Au₃Sn₂Si (space group C2/c) by r2SCAN meta-GGA => width of the hyperbolic region 0.00 eV, mean interband ε″ (800–2500 nm) 38
CaIrPdGa₂ (space group P4/nmm) by r2SCAN meta-GGA => E_form -0.7 eV per atom
BaRu(BO₃)₂ (space group R-3), Ru-99 Moessbauer spectrometry by r2SCAN meta-GGA => Ru isomer shift relative to Ru metal -0.30 mm/s, Ru quadrupole interaction eQV_zz -1.63 mm/s, electric field gradient (EFG) V_zz at ruthenium nuclei -21.0 ×10²¹ V/m², EFG asymmetry (Ru) 0.00
La₄Ir₂I₃ (space group P-3m1) by r2SCAN+rVV10 => shortest La–Ir bond length 2.85 Å, shortest La–I bond length 3.31 Å